formula & case & theory & remark & result \\
\hline
polar orthorhombic (Pca21) HfO2 with Sn on 18.8% of the cation sites & stress-free, one quasi-random Hf26Sn6O64 cell, uniform polarization reversal through the tetragonal structure & r²SCAN+rVV10 & not checked against measurements; the tetragonal structure is distorted & switching barrier Eb 70.3 meV per formula unit; reaction energy of polarization switching, E_final − E_initial, without dopant rearrangement 1.0 meV per formula unit; Ps along c (ΔP/2) 48.4 μC cm⁻² \\
4H-SiC (P63mc) at a substitutional As doping level of 7.6×10²⁰/cm³ (1.56% of C lattice sites) & periodic array of neutral dopants, site beside 4 Si (hexagonal), at the undoped r2SCAN lattice, site symmetry 3m, no spin-orbit coupling & HSE06 on r²SCAN geometries & not checked against measurements; another form is close in energy, and other methods may prefer it & doped-to-undoped band velocity ratio at the Fermi surface, corrected for supercell band folding 1.01; Fermi-surface spectral weight of the unfolded band 97 %; site-projected band weight on As (Fermi surface) 1.8 %; replaced-atom character of the undoped band at the Fermi surface 0.3 % \\
gas-phase reaction PtMe2(cod) + H2O → PtMe(OH)(cod) + CH4 & cod: 1,5-cyclooctadiene & transition-state theory on ωB97M(2)//PBE0-D3(BJ) & not checked against measurements; the barrier from the reactants' complex may be much higher & log10 of the rate per molecule in s⁻¹ at a co-reactant partial pressure of 100 Pa and 200 °C -12.4; log10 of the rate per molecule in s⁻¹ at a co-reactant partial pressure of 100 Pa and 300 °C -9.8; log10 of the rate per molecule in s⁻¹ at a co-reactant partial pressure of 100 Pa and 400 °C -8.0 \\
monoclinic (P21/c) ZrO2 with Y on 12.5% of the cation sites and compensating vacancies on 3.12% of the O sites, with the dopants clustered on neighbouring sites & stress-free, Zr28Y4O62 cell & r²SCAN+rVV10 & - & shortest axis of the pseudocubic unit cell 5.191 Å; second-longest pseudocubic lattice parameter 5.226 Å; longest pseudocubic lattice parameter 5.347 Å \\
single Na atom on freestanding 1H-WS2 monolayer with one S vacancy in the top S layer & at the transition state for passing through & r²SCAN+rVV10 & - & height relative to the layer mid-plane (negative below) -0.57 Å; q_Bader(Na) 0.75 e; m_Hirshfeld(Na) 0.02 Bohr magnetons; total spin moment M_tot 1 Bohr magnetons; shortest Na-S distance 2.34 Å; shortest Na-W distance 2.41 Å \\
reaction MoCl5* + SiH3* → MoCl4* + SiH3Cl* on the Si-terminated Mo3Si(110) surface & - & rev-vdW-DF2 & this method missed its lab check; close to its periodic image, so may depend on the cell's size & activation energy Ea (reference: reactants adsorbed separately) 0.88 eV \\
InAs & hafnium dopant on an indium site, charge +1, no free-carrier scattering, 1e20 defects/cm³ & HSE06 (partly with r²SCAN force constants) + T-matrix and Boltzmann transport & the same calculation in r2SCAN missed its lab check on dopants that give free carriers; the defect's scattering is probably a little low & lattice thermal conductivity κL at 300 K including only the force-constant perturbation of the defect 18.4 W/(m K) \\
reaction Co(CO)(NO)(PH3)(g) + e⁻ → Co(NO)(PH3)⁻(g) + CO⁺(g) + e⁻ & - & CCSD(T)//ωB97X-D3(BJ) & not checked against measurements; some of this molecule's thresholds have a large triples correction & thermochemical reaction threshold ΔE(0 K) 15.17 eV \\